First-principles data

crystal, case, functional, remark, result
hexafluorobutadiene adsorbed on bare monoclinic ZrO2(-111), "coverage 0.75 per nm², reacted: split into C4F4 (on O and Zr) and 2 × F (on Zr), 2 C-F bonds opened", RPBE-D3//r2SCAN+rVV10, not checked against measurements; other products may be lower, reactive adsorption energy from the gas (negative if exothermic) -2.83 eV
decomposition of surface-bound CH3C(O)O to surface-bound CH2C(O)O and hydrogen adatom on Ir(111), -, optB88-vdW//rev-vdW-DF2, the same calculation in rev-vdW-DF2 missed its lab check, activation barrier relative to the adsorbed reactant 1.42 eV
adsorbate-free TiN(100) paired with non-crystalline HfO2 bearing 6.7 OH per square nanometre, "initial uptake of MoO2Cl2 after the inhibitor butanal (100 Pa; a full layer wherever it stays), precursor partial pressure 10 Pa", transition-state theory on r2SCAN+rVV10 (no better than guessing on published processes), "this method missed its lab check on sticking probabilities; first steps on ideal surfaces, not a film's selectivity; one patch of a glass that a learned potential made; the limits are for a further step that takes 1 s or no time; this approach missed its lab check on selectivity; uptake on HfO2 is rough; uptake on TiN(100) is rough", "lower-bound log₁₀ uptake-rate ratio, TiN(100)/HfO2, at 250 °C -9.6; lower-bound log₁₀ uptake-rate ratio, TiN(100)/HfO2, at 400 °C -9.1; lower-bound log₁₀ uptake-rate ratio, TiN(100)/HfO2, at 550 °C -9.0; upper bound of the log10 uptake-rate ratio of TiN(100) to HfO2 at 250 °C -8.3; upper bound of the log10 uptake-rate ratio of TiN(100) to HfO2 at 400 °C -7.5; upper bound of the log10 uptake-rate ratio of TiN(100) to HfO2 at 550 °C -6.8"
CNH2* → CNH* + H* on the Ni/Si-terminated NiSi(010) surface (lattice parameters b < a < c), -, RPBE//rev-vdW-DF2, not checked against measurements, ΔE_rxn (species adsorbed separately) 0.16 eV